r²SCAN gives Mg7SiN6 [Ibam] a lattice thermal conductivity in its best direction at 300 K by the Boltzmann equation in r2SCAN of 8.91 W/(m K).
r²SCAN gives Cs2Mg3SnP4 [Cm, no. 8] a lattice thermal conductivity in its best direction at 300 K by the Boltzmann equation in r2SCAN of 3.46 W/(m K).